Computed values

WC run on cubic cobalt diselenide [Pa-3], Te_Se, Te doping level: 12.5% finished: electronic density of states near the Fermi level (within about 0.4 eV) = 0.692 states/eV per atom, degree of spin polarisation around EF = 2.98 %, net spin magnetic moment per cell = 1.642 μB, maximum atom-resolved spin moment = 0.572 μB
r2SCAN run on Co2NiCu2Al5 [P4mm] finished: electronic density of states near the Fermi level (within about 0.4 eV) = 0.293 states/eV per atom, degree of spin polarisation around EF = 5.15 %, maximum atom-resolved spin moment = 0.754 μB
PBEsol run on Hf2TiCN2 [P3m1], Si_C, 1-in-4 replacement finished: electronic density of states near the Fermi level (within about 0.4 eV) = 0.294 states/eV per atom
PBEsol run on ScTaCO [P-6m2] finished: electronic density of states near the Fermi level (within about 0.4 eV) = 0.201 states/eV per atom
rev-vdW-DF2 run on ordered Sn0.375Si0.125Ge0.5 [P-43m], neutral Cu_i, supercell of 32 atoms finished: electronic density of states near the Fermi level (within about 0.4 eV) = 0.150 states/eV per atom
LDA run on TiIrO4 [Cmmm], neutral O vacancy (next to 1 Ir and 2 Ti), 24-atom cell finished: electronic density of states near the Fermi level (within about 0.4 eV) = 0.432 states/eV per atom
PBEsol run on CoCu2Al3 [P4/mmm], neutral Va_Cu, supercell of 24 atoms finished: electronic density of states near the Fermi level (within about 0.4 eV) = 0.333 states/eV per atom, degree of spin polarisation around EF = -1.14 %, net spin magnetic moment per cell = 1.955 μB, maximum atom-resolved spin moment = 0.568 μB
PBEsol run on Li3TlTe3 [Pm-3m] finished: electronic density of states near the Fermi level (within about 0.4 eV) = 0.368 states/eV per atom
r2SCAN run on Ta5As4 [I4/m], neutral Va_Ta (12-fold site), supercell of 27 atoms finished: electronic density of states near the Fermi level (within about 0.4 eV) = 0.401 states/eV per atom
LDA run on TiGaAl [I41md] finished: electronic density of states near the Fermi level (within about 0.4 eV) = 0.425 states/eV per atom
r2SCAN run on WMoC [P21212], neutral W vacancy, 24-atom cell finished: electronic density of states near the Fermi level (within about 0.4 eV) = 0.478 states/eV per atom
PBE run on PtCuAl4 [I422], Sn substituting for Al, 1 in 16 finished: electronic density of states near the Fermi level (within about 0.4 eV) = 0.365 states/eV per atom
PBEsol run on PdNiSi2 [Pmn21], In_Si (site 2 of 2), 1-in-16 replacement finished: electronic density of states near the Fermi level (within about 0.4 eV) = 0.295 states/eV per atom
PBEsol run on ordered Si2.5Ge0.5C2 [Cm], neutral Va_C (site 1 of 2), supercell of 30 atoms (remark: doubtful: it relaxed to a cell whose proportions differ from the given one's by over 8%) finished: electronic density of states near the Fermi level (within about 0.4 eV) = 0.131 states/eV per atom
PBEsol run on ordered LiFeP0.5As0.5 [P4mm], Se_P, 1-in-4 replacement finished: electronic density of states near the Fermi level (within about 0.4 eV) = 0.538 states/eV per atom, net spin magnetic moment per cell = 0.044 μB, maximum atom-resolved spin moment = 0.016 μB
PBEsol run on CaAgGe [P-62m], In_Ag, In doping level: 11.1% finished: electronic density of states near the Fermi level (within about 0.4 eV) = 0.471 states/eV per atom